Calculated properties

Within ωB97M(2) with measured sublimation enthalpies, the net deposition reaction MoF$_6$ (g) + 3⁄2 CH$_3$OH (g) -> Mo (s) + 3⁄2 CO (g) + 6 HF (g) (remark: the same calculation in ωB97M-V missed its lab check) is found to have a ΔH$_{rxn}$(298 K) of 1.25 eV.

Within ωB97M(2) with measured sublimation enthalpies, the reaction Ru(EtCp)(dmpd)(g) + 4 H2(g) → Ru(s) + 7 C2H4(g) (dmpd: 2,4-dimethylpentadienyl) (remark: the same calculation in ωB97M-V missed its lab check) is found to have a ΔH$_{rxn}$(298 K) of 3.00 eV.